Calculated properties

At the r2SCAN+rVV10 level, the (001) surface of AgAu2TaSe4 [P-42m] shows an IP of 4.17 eV.
At the r2SCAN+rVV10 level, the (100) surface of Rb2In2Te3Se [Fmm2] shows an IP of 3.72 eV.
At the r²SCAN level, the (110) surface of Ca2HfO4 [P4122] shows an IP of 5.10 eV.
At the r²SCAN level, the (001) surface of Na2Ti5O10 [Cmcm] shows an IP of 1.39 eV.
At the r2SCAN+rVV10 level, the (001) surface of DySCl [Pmmn] (remark: 4f levels left out) shows an IP of 7.08 eV.
According to r2SCAN+rVV10, the (0001) surface of LaHI2 [P63/mmc] has an IP of 6.70 eV.
At the r2SCAN+rVV10 level, the (010) surface of GaAl3Sb4 [Pmn21] shows an IP of 4.97 eV.
According to r²SCAN, the (110) surface of chalcopyrite copper aluminium ditelluride has an IP of 5.16 eV.
According to r²SCAN, the (100) surface of Sr5Sn2P6 [Pbam] has an IP of 2.94 eV.
At the r2SCAN+rVV10 level, the (112) surface of CdZnTe2 [P-4m2] shows an IP of 5.46 eV.
According to r²SCAN, the (112) surface of orthorhombic neodymium cobalt oxide (ISPIN = 1) (remark: 4f levels left out) has an IP of 5.42 eV.
According to r²SCAN, the (0001) surface of Li2CaZr2N4 [R-3m] has an IP of 2.35 eV.
According to r²SCAN, the (110) surface of In2Ga13RhO24 [P-1] has an IP of 5.76 eV.
At the r²SCAN level, the (114) surface of B2AsP [P-4m2] shows an IP of 5.54 eV.
At the r²SCAN level, the (010) surface of Cu3Zn2TaO6 [C2/m] shows an IP of 4.45 eV.
According to r²SCAN, the (100) surface of BaCu3PaSe5 [C2/m] has an IP of 2.86 eV.
According to r2SCAN+U, the (0001) surface of YFeSb2O6 [P-31c] has an IP of 5.65 eV.
According to r²SCAN, the (101) surface of Ca4SiTe2 [Pnma] has an IP of 3.16 eV.
At the r2SCAN+U+rVV10 level, the (001) surface of cesium ditungstate (Cs2W2O7) [Cmce] shows an IP of 6.48 eV.
At the r2SCAN+U+rVV10 level, the (111) surface of LiCuO2 [P21/c] shows an IP of 5.61 eV.
At the r²SCAN level, the (100) surface of V2O5 [P42/mbc] shows an IP of 8.40 eV.
According to r²SCAN, the (10-11) surface of AlTaN2 [P63/mmc] has an IP of 3.91 eV.
According to r2SCAN+rVV10, the (11-20) surface of thorium oxide (ThO2) [P63/mmc] has an IP of 2.78 eV.
According to r²SCAN, the (001) surface of KCu2H3P2O8F2 [C2/m] has an IP of 4.62 eV.
At the r2SCAN+rVV10 level, the (111) surface of Cs2C2O4 [Pbam] shows an IP of 4.71 eV.
At the r²SCAN level, the (1-10) surface of SrMo4Re2Se8 [P-1] shows an IP of 5.19 eV.
At the r²SCAN level, the (001) surface of trihafnium tetranitride (Hf3N4) [Pnma] shows an IP of 5.13 eV.
According to r2SCAN+rVV10, the (010) surface of GdAg11GaAs3Se16 [Cm] has an IP of 5.45 eV.
According to r²SCAN, the (0001) surface of Ag2MgHf3Se8 [R-3m] has an IP of 4.95 eV.
At the r²SCAN level, the (102) surface of CuBe2GaSe4 [I-42m] shows an IP of 5.21 eV.
At the r2SCAN+rVV10 level, the (010) surface of GaAlSb2 [Pmn21] shows an IP of 4.90 eV.
According to r2SCAN+rVV10, the (110) surface of Ag6Al8S15 [F23] has an IP of 4.64 eV.